DFT results

Ti4N5 (space group Cmcm)
functional: DFT-r2SCAN
net moment: 0.00 μB per atom